{"compound": "YRh₂PdGa₄", "space_group": "R3̄m, No. 166", "system": "(112̄0) face, 4.2 Å thin film", "method": "DFT-r2SCAN", "work function φ [eV]": 4.26}
{"compound": "Li2CoSnS4", "space_group": "Pc", "method": "HSE12s", "computed widest DOS gap near the Fermi level E_F [eV]": 3.405, "computed E_LUMO − E_HOMO [eV]": 3.405, "maximum site-projected spin moment [μ_B]": 2.705, "expt.": "band gap 2.42 eV (monoclinic)"}